First-principles data

Crystal  Symmetry  Theory  V/N [Å^3/atom]
rhombohedral copper metastannate  R-3  SevenNet-0 (machine-learned potential)  12
Sr2ZrPbO6  Pmma  TM  14